Compound & Symmetry & Functional & Bulk modulus B [GPa] \\
\hline
BaRuP & P4/nmm & HSE06 & 41 \\
ScMo5 & C2/m & MACE-MPA-0 (machine-learned potential) & 254 \\